Q: What does DFT-PBEsol give for a neutral missing titanium atom (site 4 of 5) in Zr$_{2}$Ti$_{6}$Si$_{7}$Ge (Cm) (32-atom cell, from the pure elements)?
A: The E$_{f}$ is 3.47 eV.

Task: estimate the hybrid DFT (HSE06) result for neutral antisite indium on the phosphorus sublattice (site 1 of 3) in InGa$_{5}$P$_{6}$ (P$\bar{4}$m2) (24-atom cell, from the pure elements) (remark: doubtful: it includes the strain energy of another functional's geometry).
Answer: E$_{f}$ 3.43 eV

Q: What does DFT-PBEsol give for neutral antisite arsenic on the gold sublattice in SrAuAs (P$\bar{6}$m2) (24-atom cell, from the pure elements)?
A: The E$_{f}$ is 0.94 eV.

Task: estimate the MS2 result for a neutral missing magnesium atom in Mg$_{2}$PbF$_{6}$ (P$\bar{3}$1m) (27-atom cell, from the pure elements) (remark: doubtful: it includes the strain energy of another functional's geometry).
Answer: E$_{f}$ 10.28 eV

Task: estimate the DFT-PBEsol result for a neutral V vacancy in V3N2 (R-3c) (40-atom cell, V-rich).
Answer: E$_{f}$ 2.36 eV

Task: estimate the MS0 result for a neutral missing selenium atom (site 2 of 3) in WMo$_{3}$Se$_{6}$Te$_{2}$ (Imm2) (24-atom cell, from the pure elements) (remark: doubtful: it includes the strain energy of another functional's geometry).
Answer: E$_{f}$ 3.12 eV

Q: What does optB88-vdW give for a neutral hafnium self-interstitial in HfZr$_{2}$ (P6/mmm) (36-atom cell, Zr-rich) (remark: doubtful: it includes the strain energy of another functional's geometry)?
A: The E$_{f}$ is 4.57 eV.

Task: estimate the DFT-PBEsol result for neutral antisite molybdenum on the titanium sublattice (next to 3 Ge, 1 Mo and 2 Si) in Ti$_{5}$Mo$_{5}$Ge$_{3}$Si$_{3}$ (Cm) (32-atom cell, from the pure elements).
Answer: E$_{f}$ 1.22 eV

Q: What does DFT-PBEsol give for a neutral N vacancy (next to 2 Ta) in LaTa2N4 (Cmcm) (42-atom cell, from the pure elements)?
A: The E$_{f}$ is 2.74 eV.

Task: estimate the DFT (r2SCAN) result for a neutral missing barium atom in Ba$_{2}$SrAg$_{6}$ (P$\bar{3}$1m) (27-atom cell, from the pure elements).
Answer: E$_{f}$ 2.79 eV

Q: What does AM05 give for a neutral Mg interstitial in MgLa2Au3Ga4 (P-4m2) (30-atom cell, from the pure elements) (remark: doubtful: it includes the strain energy of another functional's geometry)?
A: The E$_{f}$ is 1.92 eV.

Q: What does DFT (LDA) give for a neutral missing platinum atom (site 1 of 4) in HfMoPt$_{4}$Si$_{6}$ (Pm) (24-atom cell, from the pure elements) (remark: doubtful: it includes the strain energy of another functional's geometry)?
A: The E$_{f}$ is 3.19 eV.

Q: What does DFT (LDA) give for a neutral missing palladium atom (site 6 of 7) in PtPd$_{14}$Bi (Amm2) (32-atom cell, from the pure elements) (remark: doubtful: it includes the strain energy of another functional's geometry)?
A: The E$_{f}$ is 1.11 eV.

Q: What does r2SCAN+rVV10 give for a neutral missing sulfur atom (site 1 of 2) in Ge$_{4}$SSe$_{3}$ (Pm) (32-atom cell, from the pure elements)?
A: The E$_{f}$ is 2.74 eV.

Q: What does DFT (r2SCAN) give for a neutral missing tantalum atom in MgTaRh$_{2}$ (I4/mmm) (32-atom cell, from the pure elements)?
A: The E$_{f}$ is 2.29 eV.

Q: What does DFT-PBEsol give for a neutral missing oxygen atom (next to 2 Hf and 2 Zn) in Zn$_{2}$HfO$_{4}$ (Imma) (28-atom cell, from the pure elements)?
A: The E$_{f}$ is 5.31 eV.

Task: estimate the optB86b-vdW result for a neutral missing tellurium atom in WMoS$_{3}$Te (R3m) (54-atom cell, from the pure elements) (remark: doubtful: it includes the strain energy of another functional's geometry).
Answer: E$_{f}$ 1.12 eV

Q: What does DFT-PBEsol give for a neutral carbon self-interstitial in Ni$_{3}$C (P6$_{3}$22) (24-atom cell, Ni-rich)?
A: The E$_{f}$ is 1.00 eV.

Task: estimate the DFT-PBEsol result for a neutral missing magnesium atom in MgV$_{2}$Ga$_{4}$ (I4/mmm) (28-atom cell, from the pure elements).
Answer: E$_{f}$ 0.48 eV

Task: estimate the MACE-MPA-0 (machine-learned potential) result for a neutral missing aluminum atom (site 1 of 2) in Al$_{2}$TaNbO$_{8}$ (Cm) (36-atom cell, from the pure elements).
Answer: E$_{f}$ 11.45 eV

Q: What does DFT (r2SCAN) give for a neutral As vacancy (site 2 of 5) in Ga7PAs5Sb (Cm) (42-atom cell, from the pure elements) (remark: doubtful)?
A: The E$_{f}$ is 3.78 eV.

Task: estimate the hybrid DFT (HSE06) result for a neutral platinum self-interstitial in La$_{2}$Pt$_{3}$NiAl$_{4}$ (P$\bar{4}$m2) (30-atom cell, from the pure elements) (remark: doubtful: it includes the strain energy of another functional's geometry).
Answer: E$_{f}$ -1.11 eV

Q: What does r2SCAN+SOC give for a neutral missing cadmium atom in LaPdCd (P31m) (27-atom cell, from the pure elements) (remark: doubtful: it includes the strain energy of another functional's geometry)?
A: The E$_{f}$ is 1.51 eV.

Task: estimate the SevenNet-l3i5+D3(BJ) (machine-learned potential) result for a neutral lithium self-interstitial in LiOH (P4/nmm) (48-atom cell, from the pure elements).
Answer: E$_{f}$ -0.58 eV

Task: estimate the PET-OMat-S (machine-learned potential) result for a neutral Cr-on-Nb antisite in NbCr (Pm-3m) (32-atom cell, Cr-rich).
Answer: E$_{f}$ 0.51 eV

Q: What does DFT (r2SCAN) give for a neutral missing sulfur atom (site 1 of 2) in Sn$_{4}$AsSeS$_{2}$ (P2/m) (32-atom cell, from the pure elements)?
A: The E$_{f}$ is 1.33 eV.

Task: estimate the r2SCAN+D4 result for a neutral Al-on-Ga antisite in GaAlPSb (P-4m2) (32-atom cell, from the pure elements).
Answer: E$_{f}$ -0.24 eV

Q: What does vdW-DF2 give for a neutral missing selenium atom (site 3 of 5) in Zn$_{8}$SSe$_{7}$ (Cm) (32-atom cell, from the pure elements) (remark: doubtful: it includes the strain energy of another functional's geometry)?
A: The E$_{f}$ is 2.20 eV.

Q: What does r2SCAN+D3(BJ) give for a neutral O interstitial in Hf4ZrSe6Te4 (P3m1) (45-atom cell, from the pure elements) (remark: doubtful)?
A: The E$_{f}$ is -2.24 eV.

Q: What does hybrid DFT (HSE06) give for a neutral missing potassium atom in KCuH$_{2}$ (I$\bar{4}$2d) (32-atom cell, from the pure elements) (remark: doubtful: it includes the strain energy of another functional's geometry)?
A: The E$_{f}$ is 1.76 eV.

Q: What does hybrid DFT (HSE06) give for a neutral interstitial nitrogen atom in Ti$_{2}$WGe$_{2}$ (P4/mbm) (30-atom cell, from the pure elements) (remark: doubtful: it includes the strain energy of another functional's geometry)?
A: The E$_{f}$ is -0.37 eV.

Task: estimate the PET-MAD-S 1.6 (machine-learned potential) result for a neutral missing strontium atom (site 1 of 2) in Sr$_{3}$Ta$_{2}$TiO$_{9}$ (P$\bar{3}$m1) (45-atom cell, from the pure elements).
Answer: E$_{f}$ 1.75 eV